Calculated properties

compound  system  method  remark  result
gas-phase addition reaction of WO₂Cl₂ with BH₃ giving WH(O)(BH₂O)Cl₂  -  PBE0-D3(BJ)//ωB97X-D3(BJ)  not checked against measurements  ΔHTS (298 K, singlet, step 2 of 2, vs. separated reactants) -81.2 kJ/mol
gas-phase oxidative addition Ru(dmbd)(CO)2 + H2 → RuH2(dmbd)(CO)2  dmbd: 2,3-dimethylbutadiene  PBE0-D3(BJ)//ωB97X-D3(BJ)  the same calculation in ωB97M-V missed its lab check on activation energies; a lower saddle may exist  ΔHTS (298 K, singlet, step 2 of 2, vs. separated reactants) -50.3 kJ/mol
the gas-phase ligand exchange Ru(Me-amd)2(CO)2 + AlH3 → RuH(Me-amd)(CO)2 + AlH2(Me-amd)  Me-amd: N,N'-dimethylacetamidinate  r²SCAN-D4//ωB97X-D3(BJ)  not checked against measurements; one step's saddle wasn't found in DFT  ΔHTS (298 K, singlet, step 1 of 2, vs. separated reactants) -93.2 kJ/mol
gas-phase addition reaction of MoO₂Br₂ with NH₃ giving Mo(NH₂O)(OH)Br₂  -  r²SCAN-D4//ωB97X-D3(BJ)  not checked against measurements; part of the path wasn't followed, so the barrier may be higher  relative enthalpy of the triplet transition state for step 2 of 2 at 298 K (separated reactants = 0) 309.3 kJ/mol
the gas-phase protolysis IrF6 + N2H4 → Ir(NH2NH)F5 + HF  -  PBE0-D3(BJ)//ωB97X-D3(BJ)  the same calculation in ωB97M-V missed its lab check on activation energies; spin-contaminated; one step's saddle wasn't found in DFT; strong spin-orbit coupling is left out  transition-state enthalpy at 298 K (relative to the separated reactants, doublet path, step 1 of 2) -95.1 kJ/mol
gas-phase ligand exchange Ir(hfac)(CO)2 + AlH3 → IrH(CO)2 + AlH2(hfac)  hfac: hexafluoroacetylacetonate  ωB97M-V//ωB97X-D3(BJ)  not checked against measurements  ΔHTS (298 K, singlet, step 1 of 2, vs. separated reactants) -26.8 kJ/mol
gas-phase ligand exchange Rh(C2H4)2Cp + Al(CH3)3 → Rh(C2H4)2(CH3) + Al(CH3)2Cp  -  r²SCAN-D4//ωB97X-D3(BJ)  not checked against measurements  ΔHTS (298 K, singlet, step 2 of 2, vs. separated reactants) 62.5 kJ/mol
gas-phase silylation Ir(C2H4)2Cp + SiH4 → Ir(C2H4)2(SiH3) + CpH  -  ωB97M-V//ωB97X-D3(BJ)  not checked against measurements  ΔHTS (298 K, singlet, step 2 of 2, vs. separated reactants) 123.8 kJ/mol
gas-phase addition reaction of MoO₂Br₂ with HCHO giving Mo(HCOO)(OH)Br₂  -  ωB97M-V//ωB97X-D3(BJ)  not checked against measurements  relative enthalpy of the triplet transition state for step 1 of 2 at 298 K (separated reactants = 0) 217.5 kJ/mol
the gas-phase oxygen transfer Ru(dmbd)(CO)2 + N2O → RuO(dmbd)(CO)2 + N2  dmbd: 2,3-dimethylbutadiene  ωB97M-V//ωB97X-D3(BJ)  this method missed its lab check on activation energies; spin-contaminated; part of the path wasn't followed, so the barrier may be higher  enthalpy barrier at 298 K for the singlet channel relative to the free reactants 92.0 kJ/mol
the gas-phase protolysis WCl5 + N2H4 → W(NH2NH)Cl4 + HCl  -  ωB97M-V//ωB97X-D3(BJ)  this method missed its lab check on activation energies; a lower saddle may exist; a far lower saddle may exist; strong spin-orbit coupling is left out  transition-state enthalpy at 298 K (relative to the separated reactants, doublet path, step 1 of 2) -38.5 kJ/mol
gas-phase reaction Hf(N(CH3)2)3Cp + SiH(NH2)3 → HfH(N(CH3)2)2Cp + Si(NH2)3(N(CH3)2)  second reactant: a molecular model of a hydride on nitride; surface modeled: silicon nitride  PW6B95-D3(BJ)//ωB97X-D3(BJ)  not checked against measurements  ΔHTS (298 K, singlet, step 1 of 2, vs. separated reactants) 15.8 kJ/mol
gas-phase oxidative addition WCp2 + SiH4 → WH(SiH3)Cp2  -  PBE0-D3(BJ)//ωB97X-D3(BJ)  the same calculation in ωB97M-V missed its lab check on activation energies; part of the path wasn't followed, so the barrier may be higher; strong spin-orbit coupling is left out  transition-state enthalpy at 298 K (relative to the separated reactants, triplet path) 29.9 kJ/mol
bimolecular gas-phase insertion step SiH₂ + MoO₂Br₂ → MoO₂(SiH₂Br)Br  -  CCSD(T)//ωB97X-D3(BJ)  the same calculation in ωB97M-V missed its lab check on activation energies; its basis overbinds saddles with such heavy atoms, so the barrier is probably too low  ΔHTS (298 K, singlet, step 2 of 2, vs. separated reactants) -156.4 kJ/mol
the gas-phase ligand exchange Co(CH2CHCH2)(CO)3 + Si2H6 → CoH(CO)3 + CH2CHCH2SiH2SiH3  -  ωB97M-V//ωB97X-D3(BJ)  not checked against measurements; DFT didn't confirm the whole path; a structure keeps a stray imaginary mode; part of the path wasn't followed, so the barrier may be higher  enthalpy barrier at 298 K for the singlet channel relative to the free reactants 117.7 kJ/mol
gas-phase ligand exchange Rh(acac)(cod) + AlH3 → RhH(cod) + AlH2(acac)  acac: acetylacetonate, cod: 1,5-cyclooctadiene  PW6B95-D3(BJ)//ωB97X-D3(BJ)  not checked against measurements; a lower saddle may exist  ΔHTS (298 K, singlet, step 2 of 2, vs. separated reactants) -132.7 kJ/mol
protonolysis reaction TaI₅(g) + N₂H₄(g) → Ta(NH₂NH)I₄(g) + HI(g)  -  PBE0-D3(BJ)//ωB97X-D3(BJ)  the same calculation in ωB97M-V missed its lab check on activation energies  ΔHTS (298 K, singlet, step 2 of 2, vs. separated reactants) -57.1 kJ/mol
gas-phase ligand exchange Ir(MeCp)(chd) + AlH3 → IrH(chd) + AlH2(MeCp)  chd: 1,3-cyclohexadiene  r²SCAN-D4//ωB97X-D3(BJ)  not checked against measurements  ΔHTS (298 K, singlet, step 1 of 2, vs. separated reactants) 8.5 kJ/mol
the gas-phase ligand exchange IrF6 + BH3 → IrHF5 + BH2F  -  ωB97M-V//ωB97X-D3(BJ)  not checked against measurements; DFT didn't confirm the whole path; strong spin-orbit coupling is left out  transition-state enthalpy at 298 K (relative to the separated reactants, quartet path, step 2 of 2) -48.1 kJ/mol
gas-phase oxidative addition Ru(C2H5)Cp(CO) + CH4 → RuH(C2H5)(CH3)Cp(CO)  -  r²SCAN-D4//ωB97X-D3(BJ)  the same calculation in ωB97M-V missed its lab check on activation energies; a lower saddle may exist  ΔHTS (298 K, singlet, step 1 of 2, vs. separated reactants) 54.5 kJ/mol
gas-phase formation of Ti(C₂H₅)Br₃ and Al(C₂H₅)₂Br from TiBr₄ and Al(C₂H₅)₃ via ligand exchange  -  r²SCAN-D4//ωB97X-D3(BJ)  not checked against measurements  ΔHTS (298 K, singlet, step 1 of 2, vs. separated reactants) -15.9 kJ/mol
gas-phase H₂ activation by RuCl₄ through oxidative addition to yield RuH₂Cl₄  -  r²SCAN-D4//ωB97X-D3(BJ)  the same calculation in ωB97M-V missed its lab check on activation energies; a ground state's spin is unsure; spin-contaminated; part of the path wasn't followed, so the barrier may be higher; a far lower saddle may exist  enthalpy barrier at 298 K for the singlet channel relative to the free reactants 78.7 kJ/mol
the gas-phase ligand exchange Mo(CH2CHCH2)Cp(CO)2 + AlH3 → MoH(CH2CHCH2)(CO)2 + AlH2Cp  -  PBE0-D3(BJ)//ωB97X-D3(BJ)  not checked against measurements  ΔHTS (298 K, singlet, step 1 of 2, vs. separated reactants) 44.5 kJ/mol
bimolecular gas-phase insertion step SiCl₂ + MoO₂I₂ → MoO₂(SiCl₂I)I  -  PBE0-D3(BJ)//ωB97X-D3(BJ)  the same calculation in ωB97M-V missed its lab check on activation energies; a lower saddle may exist  ΔHTS (298 K, singlet, step 2 of 2, vs. separated reactants) -92.1 kJ/mol